Calculated properties

clean TiN(100) surface, In atom (in CH3In; bonded to C, and to 2 Ti of the surface) of the adsorbed product of the step InMe2* → InMe* + Me* (earlier: InMe3 dissociates at its bond to Me), adsorbate coverage of 0.86 per nm² by RPBE ΔSCF on r²SCAN+rVV10 geometries (remark: not checked against measurements; the program warned about the relaxation's electronic state; the product may have lower forms) → work-function-corrected In 3d5/2 core-level shift relative to In bonded to 3 C in gaseous InMe3 (adsorbate-free surface Φ added) -3.28 eV
clean InP(110) surface, surface In atom (bonded to 3 P, and to O of the adsorbate; 0.2 Å below the adsorbate-free surface's top heavy atom) beside the adsorbed product of the step H2O → OH* + H* (H2O dissociates at a bond to H), adsorbate coverage of 0.68 per nm² by PBEsol ΔSCF on r²SCAN+rVV10 geometries (remark: its lab check passed, but had no case like this; the product may have lower forms) → In 3d5/2 binding energy shift relative to the substrate peak -0.30 eV
bare Cu(111), In atom (in C2H6In; bonded to 2 C, and to 3 Cu of the surface) of the adsorbed product of the step InMe3 → InMe2* + Me*, coverage 1.14 per nm² by PBEsol ΔSCF on r²SCAN+rVV10 geometries (remark: not checked against measurements; the product may have lower forms) → work-function-corrected In 3d5/2 core-level shift relative to In bonded to 3 C in gaseous InMe3 (adsorbate-free surface Φ added) -1.88 eV
amorphous InGaZnO₄ surface with OH at an areal density of 6.9 nm⁻², In atom (bonded to 3 N, and to O of the surface) of intact adsorbed In(NMe2)3, adsorbate coverage of 0.86 per nm² by PBEsol ΔSCF on r²SCAN+rVV10 geometries (remark: not checked against measurements; one small patch, and a learned potential made the glass; the surface is metastable, as it has a lower form) → core-level In 3d5/2 binding-energy shift (relative to In bonded to 3 N in gaseous In(NMe2)3) -0.09 eV